* CF₂ adsorbed on the α-cristobalite SiO₂ (101) surface with 2.4 OSiMe3 nm⁻² and 2.4 OH nm⁻², associative (non-dissociative) adsorption at 0.61 nm⁻²: RPBE-D3//r²SCAN+rVV10 (remark: not checked against measurements; one of several forms of this termination; at best metastable, as a reacted form is lower in r2SCAN+rVV10) adsorption energy (negative if bound) -0.24 eV
* SF₆ on Si(100)-(2×1) where every dimer carries one OH on one atom and one H on the other, the OH always on the same side of the row, associative (non-dissociative) adsorption at 0.85 nm⁻²: r²SCAN+rVV10 (remark: not checked against measurements; at best metastable, as a reacted form is lower in r2SCAN+rVV10) adsorption energy (negative if bound) -0.26 eV